According to r2SCAN, GaTi3N (Cmcm, no. 63) has a heat of formation of -1.18 eV atom⁻¹.
According to PBEsol, Cd4Au2K (P42/mnm, no. 136) has a heat of formation of -0.21 eV atom⁻¹.
At the r2SCAN level, Ta3Al5La2Sr6O24 (R-3m, no. 166) shows a heat of formation of -3.42 eV atom⁻¹.
According to r2SCAN+U, ZnCu16Ca15O32 (C2/m, no. 12) has a heat of formation of -1.98 eV atom⁻¹.